{"formula": "K2GeBr6", "sg": "Fm-3m", "xc": "PET-OMat-S (machine-learned potential)", "elastic Debye temperature [K]": 118.4}
{"formula": "FeRu", "sg": "R-3m, rhombohedral", "xc": "PET-OMat-S (machine-learned potential)", "remark": "not the ground state", "elastic Debye temperature [K]": 434.5}
{"formula": "Pb2SnTiO6", "sg": "P4mm, tetragonal", "xc": "DFT (PBEsol)", "elastic Debye temperature [K]": 355.9}
{"formula": "CsKCdSe2", "sg": "P-4m2, tetragonal", "xc": "DFT-LDA", "elastic Debye temperature [K]": 150.2}
{"formula": "Ga2PAs", "sg": "Pmn21", "xc": "PET-OMat-S+D3(BJ) (machine-learned potential)", "elastic Debye temperature [K]": 363.6}
{"formula": "In2Al2P3Sb", "sg": "Amm2, orthorhombic", "xc": "PET-OMat-S (machine-learned potential)", "elastic Debye temperature [K]": 311.6}
{"formula": "GeTi2O6", "sg": "C2, monoclinic", "xc": "DFT (PBE)", "elastic Debye temperature [K]": 287.9}
{"formula": "fcc Co", "expt.": "Debye temperature 410 K (cubic)", "xc": "DFT (PBEsol)", "elastic Debye temperature [K]": 544.9}
{"formula": "AlSiGeNbO8", "sg": "I-4m2, tetragonal", "xc": "DFT-LDA", "elastic Debye temperature [K]": 605.9}
{"formula": "ScAlO3", "sg": "P4/mbm, tetragonal", "xc": "MACE-MPA-0 (machine-learned potential)", "elastic Debye temperature [K]": 828.9}
{"formula": "NbMoC2", "sg": "P4/mmm, tetragonal", "xc": "r2SCAN meta-GGA", "elastic Debye temperature [K]": 732.1}
{"formula": "Ga4P2AsSb", "sg": "Cm, monoclinic", "xc": "GFN1-xTB (tight binding)", "elastic Debye temperature [K]": 298.8}